Computed values

WO₃ with an amorphous structure, reaction W-O + HBr → W-Br + H-O of one molecule with one W-O bond, pristine site before the molecule arrives: 1.76 Å W–O bond selected for low product energy, W coordinated by 5 O, leaving O by 2 W, angle to the bond 126° by r²SCAN+rVV10 (remark: a learned potential made the glass; its cells are open ones, with large voids) -> Bader charge of the attacked W 2.94 e, Bader charge of the leaving O -1.01 e
uncoated RuAl(110) substrate, ordered monolayer of the phosphonic acid C4H11O3P (R-PO(OH)2 → RPO3* + H2, R = butyl) by BEEF-vdW on rev-vdW-DF2 geometries (remark: this kind of calculation missed its lab check; r2SCAN+rVV10's magnetism here may be an artefact; at one density or more, the molecules pull a cation off the surface, and may etch it) -> packing density with the lowest energy per molecule (out of 3.19 and 3.99) 3.19 molecules/nm²
amorphous Ga-Zn oxide (Ga:Zn = 1:1), O atom (neighbours Ga at 1.80 Å (which has 4 O), Zn at 1.95 Å (4 O), Zn at 1.98 Å (4 O); 3.4 Å from the defect) at an O vacancy (charge 0; the missing O was bonded to 2 Ga and 1 Zn; nearest metals Ga at 1.5 Å, Ga at 1.7 Å, Zn at 2.5 Å, Ga at 3.5 Å and Ga at 3.8 Å), 1 eV broadening, energy scale calibrated to ZnO's measured peak by r²SCAN with a full core hole (remark: such values missed their lab check; a learned potential made the glass) -> onset of the O K-edge absorption (where the cross-section reaches 0.25 Mb) 531.96 eV, centroid of the O K-edge absorption (over 528 to 548 eV) 538.71 eV, peak energy of the O K-edge absorption (1st of 4 peaks) 533.4 eV, peak energy of the O K-edge absorption (2nd of 4 peaks) 536.6 eV, peak energy of the O K-edge absorption (3rd of 4 peaks) 537.9 eV, peak energy of the O K-edge absorption (4th of 4 peaks) 543.5 eV
near-interface H interstitial in nitrided SiO₂/4H-SiC on the polar faces, 4.7 Å into the 4H-SiC from interface 2, the C face, (000-1), of 4H-SiC against nitrided SiO2, bonded to 1 C at charge +1, bonded to 4 Si at charge -1 by HISS (remark: one site in one model; a metastable level in HSE06; its depth differs with its charge; the same calculation in HSE06 missed its lab check) -> transition level above valence band of 4H-SiC (0/-1) 1.56 eV
gas-phase reaction Rh(hfac)(CO) + HCl → RhH(hfac)Cl(CO), hfac: hexafluoroacetylacetonate by PW6B95-D3(BJ)//ωB97X-D3(BJ) (remark: the same calculation in ωB97M-V missed its lab check on activation energies) -> transition-state enthalpy at 298 K (relative to the separated reactants, singlet path, step 1 of 2) -69.5 kJ/mol
scission of surface-bound RhH(PF₃)₄ into surface-bound RhH(PF₃)₃ and PF₃ on Rh(111) predosed with H to 7.6 atoms/nm², slab cell with a surface area of 1.57 nm² by RPBE//rev-vdW-DF2 (remark: the reactant is unbound in this method, so this means little) -> activation barrier from the adsorbed reactant 0.00 eV
a-InZnO (In:Zn = 1:1), In atom (bonded to 5 O at 2.08 to 2.28 Å), melt-quench model no. 5, without defects by HSE06 on r²SCAN geometries (remark: such values missed their lab check, which had only other elements; a learned potential made the glass) -> quadrupole coupling C_Q of ¹¹⁵In 261 MHz
Ge-segregated Ru(0001)/3C-SiC(111) coincidence interface, Si-terminated, 1 solute per 0.76 nm², 4:3 surface unit cell match, twist angle 30°, SiC strain 1.4% and 1.4% by RPBE (remark: the same calculation in r2SCAN missed its lab check; an idealized interface, with no sites tried inside the SiC) -> Rice-Wang change in the work of separation per solute atom (negative if embrittling) (solute on the Ru fracture surface) -0.91 eV
interstitial C near the interface of Al2O3 on 4H-SiC(0001), 1.1 Å into the amorphous Al2O3 from interface 1, the Si face, (0001), of 4H-SiC against Al2O3, bonded to 1 Al + 2 O at charge +2, bonded to 3 Al + 1 O at charge -2 by r2SCAN meta-GGA (remark: one site in one model; includes a wider rearrangement of the stack; the same calculation in HSE06 missed its lab check) -> effective correlation energy U (charge +1) 0.58 eV
HI adsorbed on Mo(321) precovered with 5.4 I per nm², 1.11 nm² cell by optB88-vdW//rev-vdW-DF2 (remark: the same calculation in rev-vdW-DF2 missed its lab check on clean surfaces) -> adsorption energy (negative if bound) -0.32 eV
InAlP₂ (space group P-4m2) with 12.5% of the Al atoms replaced by Cd (1.4×10²¹ cm⁻³), ordered-alloy model without spin-orbit coupling, periodic arrangement of neutral dopant atoms, undoped bulk r2SCAN cell dimensions by HSE06 on r²SCAN geometries (remark: not checked against measurements) -> shift of the valence band edge on doping (aligned at the host's cores) 0.108 eV, spectral weight kept by the valence band edge 92 %, share of the valence band edge on Cd 2.9 %, shift of the conduction band edge on doping (aligned at the host's cores) 0.094 eV, spectral weight kept by the conduction band edge 96 %, share of the conduction band edge on Cd 2.2 %
α-Al2O3 (space group R-3c), Mg on Al's site next to Mg on Al's site, charge -1, spin 1/2, about C1 symmetry, nucleus: O with 4 Al at 1.85 to 1.99 Å, 2.62 Å from the atom with the most spin by HSE06 hybrid DFT -> principal ¹⁷O hyperfine value (smallest in size) 3.08 MHz, principal ¹⁷O hyperfine value (middle in size) 3.14 MHz, principal ¹⁷O hyperfine value (largest in size) -10.5 MHz, core-polarization part of the isotropic ¹⁷O hyperfine coupling 3.46 MHz